Simulation summary

| compound | space group | case | functional | remark | result |
|---|---|---|---|---|---|
| copper aluminum titanium oxide (CuAlTi2O6) | R3, No. 146 | (0001)-plane biaxial strain: +2.4% | r2SCAN+D3(BJ) | - | energy relative to the unstrained cell 15.91 meV/atom; mean in-plane stress, positive in tension 10.74 GPa |
| rokühnite (H4FeO2Cl2) | - | (010)-plane biaxial strain: +1% | GGA-PBEsol | - | longest distance from Cl to its first shell of neighbours 2.135 Å; strain normal to the (010) plane -0.915 % |
| GeSi2C2Sn | Imm2 | - | GGA-PBEsol | - | volume 15 Å³ per atom |
| SnSi2O6 | C2, No. 5 | - | rigid-ion Morse (force field) | - | bulk modulus 22 GPa |
| Nb5TiCN5 | P3m1, No. 156 | at 8 GPa | SevenNet-l3i5 (machine-learned potential) | - | volume 11 Å³ per atom |
| ordered Sn0.5Si0.5C | P-4m2, No. 115 | (100)-plane biaxial strain: -0.5% | GGA-PBEsol | - | lowest optical phonon at the zone centre (negative if imaginary) 230.7 cm⁻¹; mean electronic relative permittivity 8.466; long-wavelength refractive index (mean over directions) 2.910 |
| aluminum orthoniobate | Pbcn, No. 60 | (001)-plane biaxial strain: +2.4%, cell clamped out of plane | r²SCAN | - | mean electron mass 1.13 electron masses |
| ordered In0.5Al0.5Sb | Cm, No. 8 | (010)-plane biaxial strain: +1.5%, cell clamped out of plane | HSE06@PBE | - | calculated smallest direct gap 0.882 eV |
| Ir2Cu | P4/mmm | - | PET-OMat-S (machine-learned potential) | - | shear modulus (Hill average) 63.45 GPa; Young's modulus (Hill average) 173.0 GPa; elastic constant C11 350.3 GPa; elastic constant C12 94.49 GPa; elastic constant C13 199.2 GPa; elastic constant C33 217.6 GPa |
| B2 ruthenium monoaluminide | - | +2.4% [110] uniaxial strain | BLYP | without LO-TO splitting | top optical phonon 286 cm⁻¹ |
| magnesium metagermanate | R32, No. 155 | - | GGA-PBE | - | shear modulus (Hill average) 96.51 GPa; Young's modulus (Hill average) 243.7 GPa; elastic constant C11 303.1 GPa; elastic constant C12 120.9 GPa; elastic constant C13 89.05 GPa |
| CuBr-IV | P4/nmm | +0.75% biaxial strain in the (001) plane | PBE+D3(BJ) | doubtful: the cell may not be fully relaxed | energy relative to the unstrained cell -0.346 meV/atom; mean in-plane stress, positive in tension 0.635 GPa |